Q: What does DFT (r2SCAN) give for SrCaPt3Zn (R3m)?
A: The lowest optical phonon at the zone centre (negative if imaginary) is 75.06 cm⁻¹.

Task: estimate the PET-MAD-S 1.6 (machine-learned potential) result for NiSn (P6_3/mmc).
Answer: lowest optical phonon at the zone centre (negative if imaginary) 134.8 cm⁻¹

Task: estimate the SevenNet-0 (machine-learned potential) result for LaNiO2 (P4/mmm) ((100) biaxial strain, ε = -2%).
Answer: lowest optical phonon at the zone centre (negative if imaginary) -113.5 cm⁻¹

Q: What does DFT (LDA) give for Au3VSSe3 (R3m)?
A: The lowest optical phonon at the zone centre (negative if imaginary) is 22.18 cm⁻¹.